Computed values

Compound	Method	Zn height above the topmost atoms of the clean surface [angstrom]	Displacement Δr of Zn from its nominal lattice site [angstrom]	Nearest Zn–Ni separation [angstrom]	Nearest Zn–Al separation [angstrom]	q_Bader(Zn) [e]	Maximal displacement magnitude among host atoms [angstrom]
Zn in place of one Al atom 5.7 Å below the Al-terminated NiAl(100) surface	rev-vdW-DF2	-5.73	0.00	2.51	2.86	0.12	0.03